Hf3Ti2Ir3 (space group P63/mcm); r²SCAN; V_zz(Hf): -7.03 ×10²¹ V/m²; magnitude of e²qQ/h at the Hf site: 573 MHz; highest pure quadrupole resonance frequency of hafnium: 110 MHz
Ir2La4F (space group Fd-3m, No. 227); r²SCAN; V_zz(Ir): 0.93 ×10²¹ V/m²; EFG asymmetry parameter η at the Ir site: 0.00
IrRuSrAs2 (space group I-4m2, No. 119), 193Ir nuclear gamma resonance (NGR) spectrum; r²SCAN; Ir Mössbauer ΔE_Q: 1.99 mm/s; V_zz(Ir): 12.9 ×10²¹ V/m²; EFG asymmetry parameter η at the Ir site: 0.00
Pt15Mn4Nb (space group P4/mmm, No. 123); r2SCAN+SOC; anisotropy constant K: -0.32 MJ/m³; magnetic anisotropy ΔE: -0.15 meV per magnetic atom